formula  symmetry  method  result
PbHfCl6  P-31c  r²SCAN shifted to the HSE06 gap + spin-orbit coupling  refractive index extrapolated to infinite wavelength 1.91; ion-clamped dielectric constant 3.66; index of refraction n for 589 nm light 1.97; birefringence Δn at long wavelengths 0.092; optical anisotropy Δn (589 nm) 0.110; Abbe number (νd) 21
Nb6SI9  P-1  r²SCAN+rVV10 shifted to the HSE06 gap  refractive index extrapolated to infinite wavelength 3.15; ion-clamped dielectric constant 9.94; index of refraction n for 589 nm light 2.59; birefringence Δn at long wavelengths 0.823; optical anisotropy Δn (589 nm) 0.454; direct-transition absorption onset at α = 1 × 10⁴ cm⁻¹ 1.08 eV
SrAg2SnSeS3  P1  r²SCAN+rVV10  energy separation between the two highest valence bands 1.92 eV
SrCu6Al  Immm  r²SCAN  Vzz(Sr) 5.74 ×10²¹ V/m²; asymmetry parameter η of the Sr EFG tensor 0.96; Sr NQCC (absolute value) 42.3 MHz; maximum strontium nuclear quadrupole resonance (NQR) frequency 6.49 MHz; Vzz(Al) 1.80 ×10²¹ V/m²; asymmetry parameter η of the Al EFG tensor 0.89